Calculated properties

When Ba$_{4}$Ta$_{2}$O$_{9}$ [P6$_{3}$/m, hexagonal] is calculated with r2SCAN shifted to the HSE06 gap, the energy at which direct absorption first reaches 1 per micrometre is 5.74 eV, the calculated absorption edge offset above E$_{g}$ is 0.15 eV, the energy at which direct absorption first reaches 10 per micrometre is 6.22 eV, the direct-transition absorption coefficient α(589 nm) is 0.00 per μm and the theoretical maximum power conversion efficiency of a 0.5 μm thick solar cell from direct absorption is 0.0 %. When LaTiTaO$_{6}$ [Pna2$_{1}$, orthorhombic] is calculated with r2SCAN shifted to the HSE06 gap, the energy at which direct absorption first reaches 1 per micrometre is 4.70 eV, the calculated absorption edge offset above E$_{g}$ is 0.12 eV, the energy at which direct absorption first reaches 10 per micrometre is 4.83 eV, the direct-transition absorption coefficient α(589 nm) is 0.00 per μm and the theoretical maximum power conversion efficiency of a 0.5 μm thick solar cell from direct absorption is 0.0 %.